Simulation summary

Ge0.875Sn0.125/Si0.4375Ge0.5625 on Ge0.875Sn0.125(001) / HSE06 with spin–orbit coupling / ΔE_c (Si0.4375Ge0.5625 relative to Ge0.875Sn0.125): -0.130 eV / ΔE_v (Ge0.875Sn0.125 relative to Si0.4375Ge0.5625): 0.231 eV / calculated energy gap of Ge0.875Sn0.125: 0.268 eV / calculated energy gap of Si0.4375Ge0.5625: 0.369 eV